DFT results

- Mo4NbTaP6 in P-6m2, As_{P} center (next to 3 Mo and 3 Ta), on 1 of 18 sublattice sites: DFT-PBEsol substitution energy 0.96 eV
- SnNbTi2 in P42/mmc, As_{Sn} center, on 1 of 8 sublattice sites: hybrid DFT (HSE06) substitution energy -1.06 eV
- wolframite-type TaScO4 in P2/c, Se_{Ta} center, on 1 of 4 sublattice sites: hybrid DFT (HSE06) substitution energy 10.21 eV
- InCrO2 in R-3m, Hg substituting for In, 1 in 7: DFT-PBEsol substitution energy 0.33 eV
- CuIrBa2 in R3m, Au_{Cu} center, on 1 of 7 sublattice sites: rev-vdW-DF2 (remark: doubtful: it includes the strain energy of another functional's geometry) substitution energy -0.50 eV
- Al7La3Mg2 in R-3m, Zn_{Al} center (7-fold site), on 1 of 28 sublattice sites: SevenNet-l3i5 (machine-learned potential) substitution energy 0.04 eV
- PtMn3Nb2 in P63/mmc, Ni_{Pt} center, on 1 of 6 sublattice sites: MACE-MPA-0 (machine-learned potential) substitution energy 0.60 eV
- In3Ti2 in P4/m, Ta_{Ti} center, on 1 of 12 sublattice sites: hybrid DFT (HSE06) substitution energy 0.76 eV
- AuAg2SiSe4 in I-42m, Al substituting for Si, 1 in 4: PET-OMat-S (machine-learned potential) substitution energy -0.61 eV
- CsCl-type RuSi in Pm-3m, V substituting for Ru, 1 in 16: DFT-PBEsol (remark: doubtful) substitution energy 1.20 eV
- vacancy-ordered double perovskite TiRb2Br6, Sb_{Ti} center, on 1 of 4 sublattice sites: DFT-PBEsol substitution energy 3.63 eV
- ordered GaP0.25Sb0.75 in R3m, Sn_{Ga} center (site 1 of 4), on 1 of 16 sublattice sites: r2SCAN+D3(BJ)-ATM substitution energy 1.19 eV
- Mo2Si in I4/mcm, Nb_{Mo} center, on 1 of 16 sublattice sites: BEEF-vdW substitution energy -0.40 eV
- Ti4C2GeSn in P-6m2, Zn substituting for Sn, 1 in 4: MACE-MPA-0 (machine-learned potential) substitution energy 0.27 eV
- 1T-TiS2, Fe_{Ti} center, on 1 of 9 sublattice sites: DFT (LDA) (remark: doubtful: it includes the strain energy of another functional's geometry) substitution energy 3.70 eV
- CdRb2FCl3 in Immm, Ba_{Rb} center, on 1 of 10 sublattice sites: vdW-DF3-opt2 (remark: doubtful: it includes the strain energy of another functional's geometry) substitution energy -1.11 eV
- Ta2ZrBa3O9 in P4/mmm, S_{O} center (site 2 of 4), on 1 of 18 sublattice sites: DFT-PBEsol substitution energy 3.73 eV
- ordered Sn0.25Ge0.75Se2 in C2, I_{Se} center (site 4 of 4), on 1 of 24 sublattice sites: vdW-DF3-opt2 (remark: doubtful: it includes the strain energy of another functional's geometry) substitution energy 0.46 eV
- Tl3SCl in C2/m, Pb_{Tl} center (next to 3 S), on 1 of 18 sublattice sites: DFT (LDA) (remark: doubtful: it includes the strain energy of another functional's geometry) substitution energy 0.08 eV
- Sr5Mg in R32, Zr substituting for Sr (next to 3 Mg and 9 Sr), 1 in 20: DFT-PBEsol substitution energy 2.11 eV
- Co7Cr in Fm-3m, Mo_{Cr} center, on 1 of 4 sublattice sites: SevenNet-l3i5 (machine-learned potential) substitution energy 0.18 eV
- CdAs2 in I4122, Cl_{As} center, on 1 of 16 sublattice sites: r2SCAN+D4 (remark: doubtful: it includes the strain energy of another functional's geometry) substitution energy 0.45 eV
- Ga5As3Te3 in Pmm2, Ge substituting for Ga (next to 3 As and 1 Te), 1 in 15: PET-OMAD-S (machine-learned potential) substitution energy 1.12 eV
- AuNaO2 in Cmcm, Mg_{Au} center, on 1 of 8 sublattice sites: DFT (r2SCAN) substitution energy -3.83 eV
- CuZrSi2 in P4/nmm, Au_{Cu} center, on 1 of 8 sublattice sites: PET-OMat-S (machine-learned potential) substitution energy 0.33 eV
- D022 InPd3, Rh_{Pd} center (site 2 of 2), on 1 of 24 sublattice sites: DFT (r2SCAN) substitution energy 0.79 eV
- PdTeI in P42/mmc, Se_{Te} center, on 1 of 8 sublattice sites: WC (remark: doubtful: it includes the strain energy of another functional's geometry) substitution energy 0.10 eV
- AlGaSc in P-6m2, W_{Sc} center, on 1 of 12 sublattice sites: r2SCAN+SOC (remark: doubtful) substitution energy 3.19 eV
- AuLuSi in P-6m2, In_{Si} center, on 1 of 8 sublattice sites: r2SCAN+SOC (remark: doubtful: it includes the strain energy of another functional's geometry) substitution energy 0.43 eV
- PdAgZnIn in F-43m, Al substituting for Zn, 1 in 8: DFT (r2SCAN) (remark: doubtful) substitution energy -0.19 eV
- TaSi2 in P3212, Lu_{Ta} center, on 1 of 9 sublattice sites: DFT (r2SCAN) substitution energy 0.75 eV
- Mg4Ag3In in P4/mmm, Cd substituting for In, 1 in 4: DFT (LDA) (remark: doubtful: it includes the strain energy of another functional's geometry) substitution energy -0.21 eV